Calculated properties

Calculations on the reaction Zr-O + H2O → Zr-OH + H-O of one molecule with one Zr-O bond in ZrO2 in the amorphous state (at one 2.02 Å bond picked as typical, with the attacked Zr bonded to 7 O, and the leaving O to 3 Zr at angles of 107° and 145° to the bond, before the molecule comes) with r2SCAN+rVV10 (remark: a learned potential made the glass) yield a Bader charge of the attacked Zr of 2.66 e and a Bader charge of the leaving O of -1.30 e.